{"formula": "the gas-phase dissociative ionization e⁻ + GeClI3 → GeI3 + Cl⁺ + 2 e⁻", "xc": "r²SCAN-D4//ωB97X-D3(BJ)", "remark": "not checked against measurements", "thermochemical threshold energy at 0 K [eV]": 16.41}
{"formula": "NH2/H-terminated AlN(10-10), with one NH2 per surface Al and one H per surface N", "case": "reaction N-AlCl2* + H → N-AlCl* + HCl (ligand's removal by a hydrogen atom; following N-H* + AlCl3 → N-AlCl2* + HCl; the grafted Al is bonded to one N and two NH2 of the surface), 0.93 nm² simulation cell", "xc": "HSE06-D3(BJ)//r²SCAN+rVV10", "remark": "not checked against measurements", "adsorption energy before reaction (negative if bound) [eV]": -0.04, "reaction energy (from the separated reactants to the separated products) [eV]": 0.94, "reaction energy (from the separated reactants to the adsorbed products, before desorption) [eV]": 0.74, "desorption energy of the gaseous product [eV]": 0.20}
{"formula": "Mo(110) slab with a p(2×1) array of O adatoms in threefold-coordinated hollows (½ monolayer)", "case": "surface Mo atom (bonded to O and 10 Mo, and to Cl of the adsorbate; 1.1 Å below the adsorbate-free surface's top heavy atom) beside intact adsorbed AlMe2Cl, adsorbed at a surface density of 0.89 × 10¹⁴ per cm²", "xc": "r²SCAN ΔSCF on r²SCAN+rVV10 geometries", "remark": "its lab check passed, but had no case like this; at best metastable, as a reacted form is lower", "core-level Mo 3d5/2 binding energy (from the Fermi level, calibrated to one measured line) [eV]": 228.19, "core-level Mo 3d5/2 binding-energy shift (relative to the substrate's own line) [eV]": 0.29, "initial-state part of the Mo 3d5/2 shift (relative to the substrate's own line) [eV]": 0.43, "final-state (screening) part of the Mo 3d5/2 shift (relative to the substrate's own line) [eV]": -0.14}
{"formula": "the gas-phase dissociative electron attachment e⁻ + Co(CO)2(NO)(OH2) → Co(CO)2(OH2)⁻ (as loosely held pieces) + NO", "xc": "B2GP-PLYP-D3(BJ)//ωB97X-D3(BJ)", "remark": "not checked against measurements; a ground state's spin is unsure", "thermochemical threshold energy at 0 K [eV]": 1.17}